Within r2SCAN, TiMnGa4 in P4/mmm is found to have a volume of 17.3 Å^3/atom.
Within r2SCAN, RuAs4 in P-1 is found to have a volume of 19.1 Å^3/atom.
Within r²SCAN+rVV10, Ca2SBr2 in R-3m is found to have a volume of 28.1 Å^3/atom.
Mg14NiSn in Amm2 was studied in r2SCAN, where its volume equals 21.3 Å^3/atom.
Within r2SCAN, BaPt3In4 in R-3m is found to have a volume of 25.2 Å^3/atom.
Sc3Zr3RhTe2 in P-62m was studied in r2SCAN, where its volume equals 22.0 Å^3/atom.
Within r²SCAN+U, alluaudite NaMnFe2(PO4)3 is found to have a volume of 11.6 Å^3/atom.
Within r²SCAN+rVV10, FrPt2Se3 in R-3m is found to have a volume of 28.6 Å^3/atom.